r²SCAN run on ScFe2BC (space group Cmcm) finished: plasma frequency = 2.55 eV, rms Fermi velocity = 2.83 ×10⁵ m/s, resistivity times mean free path = 23.6 ×10⁻¹⁶ Ω m², lowest plasma frequency = 1.49 eV, highest plasma frequency = 3.05 eV, resistivity times mean free path along best axis = 17.1 ×10⁻¹⁶ Ω m²
r²SCAN+U+rVV10 run on Cr₂RbCs₂Cl₇ (space group I4/mmm, No. 139) finished: plasma frequency = 1.57 eV, rms Fermi velocity = 3.35 ×10⁵ m/s, resistivity times mean free path = 85.9 ×10⁻¹⁶ Ω m², lowest plasma frequency = 0.14 eV, highest plasma frequency = 1.92 eV, resistivity times mean free path along best axis = 57.5 ×10⁻¹⁶ Ω m²
r²SCAN run on Ir₃TiB₄ (space group P6₃/m, No. 176) finished: plasma frequency = 2.72 eV, rms Fermi velocity = 2.55 ×10⁵ m/s, resistivity times mean free path = 19.1 ×10⁻¹⁶ Ω m², lowest plasma frequency = 2.22 eV, highest plasma frequency = 3.51 eV, resistivity times mean free path along best axis = 12.3 ×10⁻¹⁶ Ω m²
r²SCAN run on Rh₄MgY₅ (space group P4/mmm, No. 123) finished: plasma frequency = 3.82 eV, rms Fermi velocity = 4.67 ×10⁵ m/s, resistivity times mean free path = 17.5 ×10⁻¹⁶ Ω m², lowest plasma frequency = 3.24 eV, highest plasma frequency = 4.08 eV, resistivity times mean free path along best axis = 15.8 ×10⁻¹⁶ Ω m²
r²SCAN run on Hf4SiC2S (space group P-6m2) finished: plasma frequency = 3.87 eV, rms Fermi velocity = 4.75 ×10⁵ m/s, resistivity times mean free path = 16.4 ×10⁻¹⁶ Ω m², lowest plasma frequency = 2.66 eV, highest plasma frequency = 4.36 eV, resistivity times mean free path along best axis = 12.8 ×10⁻¹⁶ Ω m²
r²SCAN run on Au5InGe (space group P4/mmm) finished: plasma frequency = 7.10 eV, rms Fermi velocity = 10.8 ×10⁵ m/s, resistivity times mean free path = 11.0 ×10⁻¹⁶ Ω m², lowest plasma frequency = 6.48 eV, highest plasma frequency = 7.38 eV, resistivity times mean free path along best axis = 10.2 ×10⁻¹⁶ Ω m²
r²SCAN run on Ga₄Rh₂RuSr (space group R-3m, No. 166) finished: plasma frequency = 3.57 eV, rms Fermi velocity = 5.94 ×10⁵ m/s, resistivity times mean free path = 25.6 ×10⁻¹⁶ Ω m², lowest plasma frequency = 1.05 eV, highest plasma frequency = 4.31 eV, resistivity times mean free path along best axis = 18.0 ×10⁻¹⁶ Ω m²
r²SCAN run on Zn₃Rh₂Mg₂ (space group C2/m, No. 12) finished: plasma frequency = 4.31 eV, rms Fermi velocity = 6.31 ×10⁵ m/s, resistivity times mean free path = 17.9 ×10⁻¹⁶ Ω m², lowest plasma frequency = 3.71 eV, highest plasma frequency = 4.98 eV, resistivity times mean free path along best axis = 14.0 ×10⁻¹⁶ Ω m²
r²SCAN run on Ga₆Pd₅Y₃ (space group Pmmn, No. 59) finished: plasma frequency = 3.45 eV, rms Fermi velocity = 4.19 ×10⁵ m/s, resistivity times mean free path = 19.0 ×10⁻¹⁶ Ω m², lowest plasma frequency = 2.03 eV, highest plasma frequency = 4.66 eV, resistivity times mean free path along best axis = 11.0 ×10⁻¹⁶ Ω m²
r²SCAN run on RuLa (space group P6₃/mmc, No. 194) finished: plasma frequency = 5.02 eV, rms Fermi velocity = 7.40 ×10⁵ m/s, resistivity times mean free path = 15.5 ×10⁻¹⁶ Ω m², lowest plasma frequency = 3.12 eV, highest plasma frequency = 7.50 eV, resistivity times mean free path along best axis = 7.74 ×10⁻¹⁶ Ω m²
r²SCAN run on TiVMoZn (space group P4mm) finished: plasma frequency = 3.10 eV, rms Fermi velocity = 2.61 ×10⁵ m/s, resistivity times mean free path = 14.3 ×10⁻¹⁶ Ω m², lowest plasma frequency = 2.29 eV, highest plasma frequency = 3.44 eV, resistivity times mean free path along best axis = 11.9 ×10⁻¹⁶ Ω m²
r²SCAN run on Zn₂ZrGe (space group I4/mmm, No. 139) finished: plasma frequency = 4.20 eV, rms Fermi velocity = 5.86 ×10⁵ m/s, resistivity times mean free path = 16.7 ×10⁻¹⁶ Ω m², lowest plasma frequency = 3.50 eV, highest plasma frequency = 4.51 eV, resistivity times mean free path along best axis = 14.3 ×10⁻¹⁶ Ω m²
r²SCAN run on IrLa₃C₄ (space group C2/m, No. 12) finished: plasma frequency = 2.09 eV, rms Fermi velocity = 3.95 ×10⁵ m/s, resistivity times mean free path = 46.6 ×10⁻¹⁶ Ω m², lowest plasma frequency = 1.71 eV, highest plasma frequency = 2.69 eV, resistivity times mean free path along best axis = 29.6 ×10⁻¹⁶ Ω m²
r²SCAN run on Ru₂CaSi₂ (space group I4/mmm, No. 139) finished: plasma frequency = 2.97 eV, rms Fermi velocity = 4.49 ×10⁵ m/s, resistivity times mean free path = 25.8 ×10⁻¹⁶ Ω m², lowest plasma frequency = 1.93 eV, highest plasma frequency = 3.37 eV, resistivity times mean free path along best axis = 20.8 ×10⁻¹⁶ Ω m²
r²SCAN run on Sn₃AuCu₄La₂ (space group P-4m2, No. 115) finished: plasma frequency = 4.17 eV, rms Fermi velocity = 5.52 ×10⁵ m/s, resistivity times mean free path = 19.1 ×10⁻¹⁶ Ω m², lowest plasma frequency = 3.22 eV, highest plasma frequency = 4.57 eV, resistivity times mean free path along best axis = 16.3 ×10⁻¹⁶ Ω m²
r²SCAN run on InZnIr₂ (space group P4/mmm, No. 123) finished: plasma frequency = 6.12 eV, rms Fermi velocity = 9.30 ×10⁵ m/s, resistivity times mean free path = 12.5 ×10⁻¹⁶ Ω m², lowest plasma frequency = 5.53 eV, highest plasma frequency = 6.40 eV, resistivity times mean free path along best axis = 11.4 ×10⁻¹⁶ Ω m²
r²SCAN run on MnNi14Cu (space group P4/mmm) finished: plasma frequency = 5.69 eV, rms Fermi velocity = 3.62 ×10⁵ m/s, resistivity times mean free path = 8.57 ×10⁻¹⁶ Ω m², lowest plasma frequency = 5.57 eV, highest plasma frequency = 5.75 eV, resistivity times mean free path along best axis = 8.25 ×10⁻¹⁶ Ω m²
r²SCAN run on Ni₉V₂Mg (space group P4/mmm, No. 123) finished: plasma frequency = 1.99 eV, rms Fermi velocity = 2.70 ×10⁵ m/s, resistivity times mean free path = 41.6 ×10⁻¹⁶ Ω m², lowest plasma frequency = 1.74 eV, highest plasma frequency = 2.11 eV, resistivity times mean free path along best axis = 37.5 ×10⁻¹⁶ Ω m²
r²SCAN run on SnAl₂Ga₄ (space group P-1, No. 2) finished: plasma frequency = 8.86 eV, rms Fermi velocity = 12.2 ×10⁵ m/s, resistivity times mean free path = 8.14 ×10⁻¹⁶ Ω m², lowest plasma frequency = 8.06 eV, highest plasma frequency = 9.90 eV, resistivity times mean free path along best axis = 6.74 ×10⁻¹⁶ Ω m²
r²SCAN run on SrPd6Al4 (space group P-6m2) finished: plasma frequency = 3.86 eV, rms Fermi velocity = 4.97 ×10⁵ m/s, resistivity times mean free path = 18.7 ×10⁻¹⁶ Ω m², lowest plasma frequency = 3.83 eV, highest plasma frequency = 3.92 eV, resistivity times mean free path along best axis = 15.9 ×10⁻¹⁶ Ω m²
r²SCAN run on PtRhMnTi (space group F-43m, No. 216) finished: plasma frequency = 4.38 eV, rms Fermi velocity = 3.88 ×10⁵ m/s, resistivity times mean free path = 10.7 ×10⁻¹⁶ Ω m², spin polarisation of current = 14 %
r²SCAN run on InMgSr (space group P4/nmm, No. 129) finished: plasma frequency = 3.78 eV, rms Fermi velocity = 5.56 ×10⁵ m/s, resistivity times mean free path = 20.1 ×10⁻¹⁶ Ω m², lowest plasma frequency = 1.88 eV, highest plasma frequency = 4.44 eV, resistivity times mean free path along best axis = 14.7 ×10⁻¹⁶ Ω m²
r²SCAN run on Ba2Sr3InAl5 (space group P-6m2) finished: plasma frequency = 2.36 eV, rms Fermi velocity = 3.11 ×10⁵ m/s, resistivity times mean free path = 30.3 ×10⁻¹⁶ Ω m², lowest plasma frequency = 2.16 eV, highest plasma frequency = 2.72 eV, resistivity times mean free path along best axis = 25.0 ×10⁻¹⁶ Ω m²
r²SCAN run on Sn₂Pd₄MgCa (space group R-3m, No. 166) finished: plasma frequency = 6.17 eV, rms Fermi velocity = 8.57 ×10⁵ m/s, resistivity times mean free path = 11.4 ×10⁻¹⁶ Ω m², lowest plasma frequency = 5.39 eV, highest plasma frequency = 6.53 eV, resistivity times mean free path along best axis = 10.3 ×10⁻¹⁶ Ω m²